First-principles data

## perovskite VHoO₃, element: O
r2SCAN, harmonic results
lowest optical phonon at Γ (negative if imaginary) by r2SCAN: 90 cm⁻¹
highest phonon at Γ without the LO shift by r2SCAN: 629 cm⁻¹
lowest phonon among the waves that double the cell (negative if imaginary) by r2SCAN: 68 cm⁻¹
most imaginary phonon (negative, or 0 if there is none) by r2SCAN: 0 cm⁻¹
top of the phonon spectrum by r2SCAN: 631 cm⁻¹
mean phonon frequency by r2SCAN: 348 cm⁻¹